Simulation summary

Si on Ga's site with added H near the interface of Si3N4 on the polar faces of GaN (depth 0.8 Å in the GaN, Ga-polar (0001) face against Si3N4, interface 1) was studied in hybrid DFT (HSE06) (remark: one site in one model; not checked against measurements), where its binding energy (positive if bound) relative to interstitial H 4.9 Å into the GaN, Fermi level at the CBM of GaN equals 2.02 eV.